Q: What does HSE give for Hf5MoRu4 (P4/mmm)?
A: The calculated band-gap energy is 0.00 eV.

Task: estimate the HSE result for Cs2WF5 (P4/mmm) (remark: doubtful: a missing or small moment may come from starting with too little spin, or none).
Answer: calculated band-gap energy 0.00 eV

Q: What does r²SCAN0 give for Ba4SnGe3O12 (P1) (+2% (001) biaxial strain, out-of-plane dimension fixed)?
A: The calculated band-gap energy is 5.68 eV.

Q: What does DSH+SOC give for Hg2NCl (P63/mmc)?
A: The calculated band-gap energy is 3.42 eV.

In experiments on Cu2Te (hexagonal), the band gap is 1.1 eV (300 K, direct, uncertain).
Q: What does HSE06+D3(BJ) give for Cu2Te (P21/c)?
A: The calculated band-gap energy is 0.51 eV.

Q: What does GGA-PBEsol give for GaAl4As2Sb3 (I-4m2)?
A: The calculated band-gap energy is 0.85 eV.

Q: What does HSE give for UCu2P2O10 (C2/m)?
A: The calculated band-gap energy is 3.86 eV.

In experiments on unstrained CoGe2 (phase not stated), the band gap is 0 eV (metallic, no gap).
Q: What does HISS give for CoGe2 (C2/m) (+3% (001) biaxial strain, out-of-plane dimension fixed)?
A: The calculated band-gap energy is 0.00 eV.

Task: estimate the GW (G₀W₀@r²SCAN) result for Mg5TeSe4 (Immm).
Answer: calculated band-gap energy 2.06 eV

Task: estimate the B3PW91 result for Sc5CuSe6S2 (R3m).
Answer: calculated band-gap energy 2.28 eV

Q: What does HSE12s give for Ga3N2P (Cmc21)?
A: The calculated band-gap energy is 3.05 eV.

Q: What does HSE06+D3 give for OCl2 (I41/amd) (pressurized to 0.5 GPa)?
A: The calculated band-gap energy is 3.10 eV.